At the r2SCAN+rVV10 level, monoclinic Sb4Ti3 in C2/m (non-spin-polarized) shows a formation energy per atom of -0.42 eV/atom. According to r²SCAN, tetragonal O4PtTc in I41md has a formation energy per atom of -1.14 eV/atom.